First-principles data

[r2SCAN] Ir3Rh2 (I4/mmm, #139): lattice constant a = 2.709 Å, lattice constant c = 19.20 Å, density = 18.45 g/cm³, mean distance to the nearest neighbour = 2.700 Å
[r2SCAN] Ag3AsO3 (R3c, #161): lattice constant a = 8.068 Å, lattice constant c = 10.57 Å, density = 7.468 g/cm³, mean distance to the nearest neighbour = 1.979 Å, shortest distance from Ag to its first shell of neighbours = 2.270 Å, longest distance from Ag to its first shell of neighbours = 2.530 Å
[PBEsol] AgAs2In3S2 (P-4m2, #115): lattice constant a = 4.204 Å, lattice constant c = 11.73 Å, density = 5.336 g/cm³, mean distance to the nearest neighbour = 2.552 Å
[PBEsol] Br3Cd (C2, #5): lattice constant a = 12.09 Å, lattice constant b = 6.295 Å, lattice constant c = 8.825 Å, density = 4.157 g/cm³, mean distance to the nearest neighbour = 2.581 Å, β of the conventional cell = 123.1 °